First-principles data

At the LC-ωPBE-D3(BJ)/SMD//B3LYP-D4 level, H₂O₂-mediated cleavage of the Ti–N bond in aqueous solution (O–O bond preserved, oxidised titanium nitride surface modelled as a TiF₃-NH₂ cluster) (3 further explicit waters, etchant at 1 mol/L, a path on which the metal first binds the new group) (remark: this method missed its lab check; the metal has fewer neighbors than in many solids, so may react far more easily than its film; the metal may hold too few waters; ωB97M-V's barriers on metals are below measured ones) shows a Gibbs energy of activation at 25 °C taken as the largest increase from the reactants or any preceding minimum of 44.1 kJ/mol and a log10 of the per-bond transition state theory rate in s⁻¹ at 25 °C in 1 M etchant of 5.1.
At the LC-ωPBE-D3(BJ)/SMD//B3LYP-D4 level, the aqueous cleavage of the Si-O bond of Si(OH)3-OB(OH)2 (a cluster model of borosilicate glass) by F⁻ with NH4⁺ (3 further explicit waters, etchant at 1 mol/L, its parts already together, associative path) (remark: this method missed its lab check) shows a Gibbs energy of activation at 25 °C taken as the largest increase from the reactants or any preceding minimum of 57.6 kJ/mol and a log10 of the per-bond transition state theory rate in s⁻¹ at 25 °C with 1 M preformed etchant complex of 2.7.